DFT results

We ran PET-OMat-S (machine-learned potential) on MgZnSeTe [R3m] and found that its wavenumber of the lowest-lying optical phonon at the Brillouin zone centre (negative if imaginary) is 47.33 1/cm.
We ran PET-MAD-S 1.6 (machine-learned potential) on MgZnO2 [Pmn21] (uniaxial strain ε = -2.4% along [001]) and found that its wavenumber of the lowest-lying optical phonon at the Brillouin zone centre (negative if imaginary) is 76.84 1/cm.
We ran DFT-PBEsol on Sr3HfTi2O9 [P4/mmm] and found that its wavenumber of the lowest-lying optical phonon at the Brillouin zone centre (negative if imaginary) is -171.8 1/cm.
We ran rev-vdW-DF2 on WMoSTe3 [P3m1] ((0001) plane strained biaxially by -2%) and found that its wavenumber of the lowest-lying optical phonon at the Brillouin zone centre (negative if imaginary) is 27.31 1/cm.
We ran PET-OMat-S (machine-learned potential) on Cd5SSe3Te [Imm2] and found that its wavenumber of the lowest-lying optical phonon at the Brillouin zone centre (negative if imaginary) is 30.16 1/cm.
When SnGeSSe [R3m] is calculated with DFT-PBEsol, the wavenumber of the lowest-lying optical phonon at the Brillouin zone centre (negative if imaginary) is 62.67 1/cm.
When TaMoN2 [P-6m2] is calculated with PET-OMat-S (machine-learned potential), the wavenumber of the lowest-lying optical phonon at the Brillouin zone centre (negative if imaginary) is 148.8 1/cm.
When wurtzite GaAs [P63mc] is calculated with DFT (r2SCAN), the wavenumber of the lowest-lying optical phonon at the Brillouin zone centre (negative if imaginary) is 60.29 1/cm.
We ran MACE-MPA-0 (machine-learned potential) on Ba3ZrSn2O9 [P-3m1] and found that its wavenumber of the lowest-lying optical phonon at the Brillouin zone centre (negative if imaginary) is 89.71 1/cm.
We ran DFT-PBE on L12 NbCo3 and found that its wavenumber of the lowest-lying optical phonon at the Brillouin zone centre (negative if imaginary) is 184.0 1/cm.
When MgZnSSe [P3m1] is calculated with DFT-PBE, the wavenumber of the lowest-lying optical phonon at the Brillouin zone centre (negative if imaginary) is 60.69 1/cm and the ε_∞ (isotropic average) is 5.359.
We ran DFT-PBE on Mg3ZnS4 [Pm-3m] and found that its wavenumber of the lowest-lying optical phonon at the Brillouin zone centre (negative if imaginary) is 45.57 1/cm.
We ran PET-MAD-S 1.6 (machine-learned potential) on LiCdPdSn [F-43m] and found that its wavenumber of the lowest-lying optical phonon at the Brillouin zone centre (negative if imaginary) is 119.5 1/cm.
When SnSiO4 [C2] is calculated with MACE-MPA-0 (machine-learned potential), the wavenumber of the lowest-lying optical phonon at the Brillouin zone centre (negative if imaginary) is -29.16 1/cm.
We ran PET-OMat-S (machine-learned potential) on HfTiS4 [I-4m2] and found that its wavenumber of the lowest-lying optical phonon at the Brillouin zone centre (negative if imaginary) is -146.1 1/cm.
When CoPd3Si4 [Pm] is calculated with PET-OMat-S (machine-learned potential), the wavenumber of the lowest-lying optical phonon at the Brillouin zone centre (negative if imaginary) is 98.20 1/cm.
When BaCaOS [Cmcm] is calculated with MACE-MPA-0 (machine-learned potential), the wavenumber of the lowest-lying optical phonon at the Brillouin zone centre (negative if imaginary) is -85.07 1/cm.
We ran PW91 on Au4NF [P-43m] (under 5 GPa) and found that its wavenumber of the lowest-lying optical phonon at the Brillouin zone centre (negative if imaginary) is 22.06 1/cm.
When wurtzite InP [P63mc] (uniaxial strain ε = -0.8% along [1-100]) is calculated with DFT-PBEsol, the wavenumber of the lowest-lying optical phonon at the Brillouin zone centre (negative if imaginary) is 50.88 1/cm.
We ran DFT-PBE on CdCoO2 [P-4m2] (remark: not the ground state) and found that its wavenumber of the lowest-lying optical phonon at the Brillouin zone centre (negative if imaginary) is 87.55 1/cm.
When TaWCo [P3m1] is calculated with PET-OMat-S (machine-learned potential), the wavenumber of the lowest-lying optical phonon at the Brillouin zone centre (negative if imaginary) is 28.65 1/cm.
We ran DFT-PBEsol on an ultrathin sheet of H2FeO2 (in-plane strain: -1%, biaxial) and found that its wavenumber of the lowest-lying optical phonon at the Brillouin zone centre (negative if imaginary) is 234.4 1/cm.
We ran PET-MAD-S 1.6 (machine-learned potential) on LiPtIn2 [Fm-3m] and found that its wavenumber of the lowest-lying optical phonon at the Brillouin zone centre (negative if imaginary) is 107.1 1/cm.
When Ga4As3Bi [Pmm2] is calculated with DFT-PBEsol, the wavenumber of the lowest-lying optical phonon at the Brillouin zone centre (negative if imaginary) is 36.66 1/cm.